Calculated properties

ruthenium (Ru) in P63/mmc, solute element Au at the (0001)-oriented free surface, unreconstructed, with the B step (close-packed, with a triangular microfacet), on the vicinal (01-19) surface with terraces 10.5 Å wide on average, between A and B steps in turn, one Au per 8.1 Å of step, with Au in place of a step-edge Ru atom / GGA-PBEsol (remark: converged only to about 0.04 eV) / change in the work function from the clean surface's 0.06 eV
copper (Cu) in Fm-3m, solute element Al at the (111)-oriented free surface, unreconstructed, with the B step (close-packed, with a triangular microfacet), on the vicinal (332) surface with terraces 11.7 Å wide, one Al per 7.6 Å of step, with Al in place of a step-edge Cu atom / GGA-PBEsol (remark: converged only to about 0.04 eV) / change in the work function from the clean surface's 0.04 eV